DFT results

Calculations on Co3NiMn4 (Im-3m) with WC yield a DOS near EF (about ±0.2 eV) of 0.736 states/eV per atom, a spin polarization near the Fermi level of 71.93 % and a maximum local spin moment of 3.124 μ_B.
With PET-OMat-S (machine-learned potential), we obtain for PtS (P42/mmc) (-2.4% biaxial strain in the (110) plane, other dimensions held) a ΔE vs. the undeformed cell of 22.29 meV/atom and an average in-plane normal stress (+ tensile, − compressive) of -8.686 GPa.
Calculations on BeZnSe2 (P-4m2) with DFT-r2SCAN yield a volume per atom of 19.9 Å^3/atom.
With SOGGA, we obtain for Fe2BaC2 (I4/mmm) ((001) biaxial strain, ε = -1.5%) (remark: without LO-TO splitting) a highest optical phonon frequency at Γ of 658 cm-1.
Calculations on PbMg4S3Se2 (C2/m) with DFT-PBEsol yield a hole effective mass (harmonic mean over directions) of 0.434 mₑ.
Calculations on V2NbZrGe2 (P4mm) with r2SCAN+SOC yield a DOS near EF (about ±0.2 eV) of 0.398 states/eV per atom.
With DFT-r2SCAN, we obtain for ZnSiN2 (I-42d) (at 2.5 GPa) a volume per atom of 10.1 Å^3/atom.
With SevenNet-l3i5 (machine-learned potential), we obtain for BaGeF4 (P4/mmm) a lowest zone-center optical phonon frequency (negative if imaginary) of -242.8 cm-1.
With DFT-r2SCAN, we obtain for GaAl3P2Bi2 (R3m) ((0001) biaxial strain, ε = +0.75%) a calculated electronic band gap of 0.00 eV.
Calculations on ZnAuYLa (F-43m) with PET-OMat-S (machine-learned potential) (remark: without LO-TO splitting) yield a highest optical phonon frequency at Γ of 124 cm-1.
With DFT-r2SCAN, we obtain for Al2NP (P3m1) (+1.6% biaxial strain parallel to (11-20), zero out-of-plane strain) a calculated electronic band gap of 0.00 eV.
Calculations on NiPtIr2 (Pmmm) with DFT-PBEsol yield a bulk elastic modulus of 323 GPa.
Calculations on CdZr2 (I4/mmm) with DFT-r2SCAN yield a lowest zone-center optical phonon frequency (negative if imaginary) of 99.88 cm-1, a 300 K lattice-scattering resistivity in the basal plane of 39.45 μΩ·cm, a phonon contribution to the c-axis resistivity at 300 K of 46.00 μΩ·cm, an e-ph coupling constant of 0.714 and an electron mean free path at 300 K of 4.381 nm.
Calculations on Al5P2As2Sb (R3m) with DFT-r2SCAN yield a me* of 0.33 mₑ.
With TASK, we obtain for BeS (P-3m1) (using the BeSe cell parameters) a calculated electronic band gap of 4.96 eV. In experiments on unstrained BeS (F-43m), the band gap is 5.5 eV.
With SevenNet-l3i5 (machine-learned potential), we obtain for Mn2CaAs2 (P-3m1) ((0001) biaxial strain, ε = +3%) (remark: not the ground state; without LO-TO splitting) a highest optical phonon frequency at Γ of 236 cm-1.